DFT results

DFT-PBEsol gives In5N2PAs2 (space group R3m) an enthalpy of formation of 0.08 eV per atom.

mBEEF predicts that Ba2BiSbO6 (space group R-3) has an enthalpy of formation of -2.27 eV per atom.